Simulation summary

Crystal & Space group & System & Functional & Surface energy [J/m²] \\
\hline
Sr$_2$La$_2$MgTi$_3$O$_{12}$ & #1 & (-112) facet & DFT-r2SCAN & 1.26 \\
CaPt$_3$ & #221 & (221) facet & DFT-r2SCAN & 1.29 \\
TaCo3 & R-3m & (01-12) surface & DFT-r2SCAN & 2.66 \\
(100)-oriented Ba$_{2}$MgO$_{6}$U surface & Fm$\bar{3}$m, #225 & - & DFT-r2SCAN & 1.09 \\
orthorhombic KCaCl$_3$ & - & (010) facet & r2SCAN+rVV10 & 0.35 \\
USn$_2$ & #65 & (010) facet & DFT-r2SCAN & 0.92 \\
Hf$_2$ZrAs & #63 & (113) facet & DFT-r2SCAN & 1.96 \\
WIrB4 & P-6m2 & (10-10) surface & DFT-r2SCAN & 2.50 \\